PBEsol ΔSCF on r²SCAN geometries gives an added Si atom (bonded to 3 O at 1.64 to 1.73 Å and 1 W at 2.68 Å; 2.0 Å into the monoclinic HfO2(010) from the electrode's outer plane) at Si on Hf's site (2.0 Å into the monoclinic HfO2(010) from the electrode's outer plane) in a stack of monoclinic HfO₂(010) film with W(110) top and bottom electrodes and 5.6 × 10¹⁴ cm⁻² of extra oxygen (remark: atoms' shifts narrowly missed their lab check; one small model of the interface; includes a wider rearrangement of the stack; the oxide's binding energies are probably too high) a core-level Si 2p binding energy (from the Fermi level, calibrated to one measured line) of 101.49 eV.
r²SCAN ΔSCF predicts that an added Si atom (bonded to 1 O at 1.76 Å, 2 Ti at 2.57 to 2.59 Å and 1 Zr at 2.81 Å; 2.1 Å into the orthorhombic Hf0.5Zr0.5O2 from the electrode's outer plane that the polarization points towards) at Si on Zr's site (2.1 Å into the orthorhombic Hf0.5Zr0.5O2 from the electrode's outer plane that the polarization points towards) in a stack of orthorhombic Hf0.5Zr0.5O2 between TiN(111) electrodes (remark: atoms' shifts narrowly missed their lab check; one small model of the interface; includes a wider rearrangement of the stack; atoms move off their sites; the stack's own moments are left out; the oxide's binding energies are probably too high) has a core-level Si 2p binding energy (from the Fermi level, calibrated to one measured line) of 99.60 eV.